Simulation summary

Sc2SnO2 [I4/mmm] by DFT-HSE06 -> density of states N(E) averaged over approximately E_F ± 0.2 eV 0.161 states/eV per atom
TiBi2 [I4/mcm, no. 140] by optB86b-vdW -> density of states N(E) averaged over approximately E_F ± 0.2 eV 0.603 states/eV per atom